Simulation summary

Within ωB97M-V/SMD//B3LYP-D4, the aqueous cleavage of the Si-Sn bond of SiF3-SnH3 (a cluster model of SiGeSn) by OH⁻ (3 further explicit waters, etchant at 1 mol/L, associative path) (remark: this method missed its lab check; no saddle was found, so a constrained structure stands in for it; in ωB97M-V/SMD it lies below a neighboring minimum, so is no barrier from that side) is found to have a relative Gibbs energy of TS1 (Si-O bond forming and H transfer, 25 °C, separated reactants taken as zero) of 33.4 kJ/mol.
A C atom (bonded to 3 H and Pt; one of 3 alike) of intact adsorbed Pt(MeCp)Me3 on pristine α-Al2O3(0001) (θ = 0.73 nm⁻²) was studied in PBEsol ΔSCF on r2SCAN+rVV10 geometries (remark: its lab check passed, but had no case like this), where its C 1s XPS peak position on a binding-energy scale zeroed at the adsorbate-free surface's vacuum level and calibrated with one measured line equals 289.47 eV.
Within LAK on r2SCAN geometries, an O atom (bonded to 2 In, 1 Ga and 1 Zn; 3.16 Å from the defect) at interstitial H (charge -1; as H on metal; nearest metals Zn at 1.7 Å, In at 2.1 Å, Zn at 2.9 Å, Ga at 3.0 Å and In at 3.2 Å) in a-InGaZnO4 (remark: such values missed their lab check; a learned potential made the glass; usually not the lowest form at this charge; includes a lasting rearrangement of the glass) is found to have a C_Q (e²qQ/h) of ¹⁷O of 3.34 MHz.
Within rev-vdW-DF2, MeC(NMe)2* + NH3* → MeC(NMe)(NHMe)* + NH2* on Ru(0001) (HMe-amd: N,N'-dimethylacetamidine, Me-amd: N,N'-dimethylacetamidinate) (remark: not checked against measurements) is found to have a reaction energy at infinite separation of the adsorbed species of 0.17 eV.